## Sn3Au3Sr (space group Pmmn)
SevenNet-0 (machine-learned potential) results
remark: doubtful: it relaxed to a cell whose proportions differ from the given one's by over 8%
energy of formation: -0.5 eV/atom